First-principles data

[DFT-r2SCAN] TiNi3Al2 (P4/mmm) (remark: without LO-TO splitting): highest optical phonon frequency at Γ = 344 1/cm
[DFT-PBEsol] monoclinic Ni5PtB6 (Cm): lowest optical phonon frequency at Γ (imaginary shown as negative) = 132.8 1/cm
[DFT-HSE06] Co6ZnGaSi4 (P6/mmm) (remark: doubtful: the cells may be in different spin or electronic states, so their differences needn't come from the stated change): magnetic moment = 0.26 μB per atom
[DFT-r2SCAN] rhombohedral Li3AgCl4 (R3m), +2% biaxial strain in the (0001) plane, other dimensions held (remark: without LO-TO splitting): highest optical phonon frequency at Γ = 400 1/cm
[PET-OMat-S (machine-learned potential)] hexagonal ordered Hf0.5Ti0.5Ni3 (P-6m2): lowest optical phonon frequency at Γ (imaginary shown as negative) = 117.8 1/cm
[DFT-PBEsol] tetragonal TiVGe (I4/mmm), +1% uniaxial strain along [100], other dimensions held: average DOS within approximately ±0.2 eV of the Fermi level = 0.571 states/eV per atom, total energy per atom referenced to zero strain = 0.908 meV atom⁻¹, uniaxial stress (tension positive) = 1.935 GPa
[AM05] Ta2MoN3 (R32), -1% uniaxial strain along [0001]: average DOS within approximately ±0.2 eV of the Fermi level = 0.383 states/eV per atom
[DFT-r2SCAN] rhombohedral GeHfO3 (R3m): V/N = 14.1 A^3/atom
[DFT-r2SCAN] rhombohedral Zr2VMn (R-3m), on the lattice of Zr2VW (remark: doubtful): max. Γ phonon freq. (computed cell) = 201.7 1/cm
[DFT-r2SCAN] hexagonal GdCuO2 (P63/mmc), -2% biaxial strain in the (0001) plane: magnetic moment = 1.75 μB per atom
[PET-OMat-S (machine-learned potential)] tetragonal BaMg4GeSi2 (P4/mmm): c44 = 40.56 GPa, isotropic Poisson ratio (VRH) = 0.195, longitudinal wave velocity of the polycrystalline aggregate = 5.515 km/s, transverse elastic wave velocity in the polycrystal = 3.394 km/s, θD from the mean sound velocity = 390.1 K
[DFT-PBEsol] Ba2Sc2O5 (C2/m): formation energy per atom = -3.19 eV per atom
[SCAN+rVV10] CaGeSe2 (Pm): formation energy per atom = -1.24 eV per atom
[DFT-HSE06] ilmenite-type CaPbO3 (R-3): c13 = 72.54 GPa, c33 = 155.8 GPa, c44 = 49.68 GPa, isotropic Poisson ratio (VRH) = 0.316, longitudinal wave velocity of the polycrystalline aggregate = 5.232 km/s, transverse elastic wave velocity in the polycrystal = 2.715 km/s
[DFT-PBEsol] MgCdS2 (R3m), +0.75% biaxial strain in the (0001) plane: total energy per atom referenced to zero strain = 0.789 meV atom⁻¹, mean in-plane stress (negative in compression) = 0.750 GPa
[DFT (LDA)] orthorhombic Hf4Zr2TiCrN4 (Imm2) (remark: doubtful: it includes the strain energy of another functional's geometry): mixing energy relative to Hf2ZrTiN2 and Hf2ZrCrN2 in the Amm2 structure = 13.33 meV atom⁻¹